bilayer of GaSe-type GaInS2 (S-Ga-In-S from the bottom) on ZrS2 in AbC CaaC stacking, sites labeled bottom to top, uppercase for anions and lowercase for cations, strained to the same lattice parameter
functional: HSE06-D3(BJ) on r2SCAN+rVV10 geometries
remark: not checked against measurements
electrostatic potential step (vacuum above minus below): -358.4 mV

a parallel bilayer of H-WTe2 on ZrS2 in AbC BcB stacking, sites lettered from the bottom, anions in capitals, strained to a common lattice
functional: HSE06-D3(BJ) on r2SCAN+rVV10 geometries
remark: not checked against measurements; rough, as the gap is nearly or fully closed
electrostatic potential step (vacuum above minus below): 161.7 mV

AbC/CbA-stacked ZrSSe over ZrSe$_{2}$ (S, Zr and Se planes from the bottom up), sites labeled bottom to top, uppercase for anions and lowercase for cations, strained to the same lattice parameter
functional: optB86b-vdW
remark: not checked against measurements
electrostatic potential step (vacuum above minus below): -80.0 mV

a bilayer of boron phosphide on WSSe (S-W-Se from the bottom) midway between AbA Bc and AbA Ca stacking, sites lettered from the bottom, anions in capitals, strained to a common lattice
functional: optB86b-vdW
remark: not checked against measurements
electrostatic potential step (vacuum above minus below): 818.0 mV

bilayer of α-In2Se3-type Ga2Te3 (fourfold side down) in AbBcA CaAbC stacking, site letters run upward through the stack, cations lowercase and anions uppercase
functional: rev-vdW-DF2
remark: not checked against measurements; rough, as the gap is nearly or fully closed; a layer's own planes slip at some shifts, so it may keep its form only by symmetry
electrostatic potential step (vacuum above minus below): -803.0 mV
interlayer shear mode of rigid layers: 11.2 cm-1
interlayer breathing mode of rigid layers: 20.1 cm-1

P-stacked heterobilayer of GaSe-structured InS over SnSe$_{2}$ with the AbC AbbA stacking sequence, sites labeled bottom to top, uppercase for anions and lowercase for cations, strained to the same lattice parameter
functional: HSE06-D3(BJ) on r2SCAN+rVV10 geometries
remark: not checked against measurements
electrostatic potential step (vacuum above minus below): 4.0 mV

a parallel bilayer of CdI2-type ZnBr2 on ZrSe2 in AbC BcA stacking, sites lettered from the bottom, anions in capitals, strained to a common lattice
functional: HSE06-D3(BJ) on r2SCAN+rVV10 geometries
remark: not checked against measurements
electrostatic potential step (vacuum above minus below): 40.9 mV

bilayer of GaSe-type GaInSe2 (Se-Ga-In-Se from the bottom) on ZrSe2 in AbC BccB stacking, sites labeled bottom to top, uppercase for anions and lowercase for cations, strained to the same lattice parameter
functional: optB86b-vdW
remark: not checked against measurements
electrostatic potential step (vacuum above minus below): -244.8 mV
interlayer shear mode of rigid layers: 11.0 cm-1
interlayer breathing mode of rigid layers: 27.7 cm-1

bilayer of PtSSe (S-Pt-Se from the bottom) on GaS in AbbA AbC stacking, sites labeled bottom to top, uppercase for anions and lowercase for cations, strained to the same lattice parameter
functional: rev-vdW-DF2
remark: not checked against measurements
electrostatic potential step (vacuum above minus below): 630.8 mV

bilayer of WSiGeN4 (N-Ge-N-W-N-Si-N from the bottom) on WSi2N4 in AbBcBbA BcCaCcB stacking, sites labeled bottom to top, uppercase for anions and lowercase for cations, strained to the same lattice parameter
functional: HSE06-D3(BJ) on r2SCAN+rVV10 geometries
remark: not checked against measurements
electrostatic potential step (vacuum above minus below): 695.1 mV

two-layer SnSSe on ZrS$_{2}$ heterostructure in the AbC BaC stacking, with S-Sn-Se sequence from the bottom in the top layer, sites labeled bottom to top, uppercase for anions and lowercase for cations, strained to the same lattice parameter
functional: optB86b-vdW
remark: not checked against measurements
electrostatic potential step (vacuum above minus below): 285.4 mV
interlayer shear mode of rigid layers: 15.2 cm-1
interlayer breathing mode of rigid layers: 33.8 cm-1

bilayer of GaSe-type Ga2SSe (S-Ga-Ga-Se from the bottom) on HfS2 in AbC BccB stacking, sites labeled bottom to top, uppercase for anions and lowercase for cations, strained to the same lattice parameter
functional: HSE06-D3(BJ) on r2SCAN+rVV10 geometries
remark: not checked against measurements
electrostatic potential step (vacuum above minus below): 198.2 mV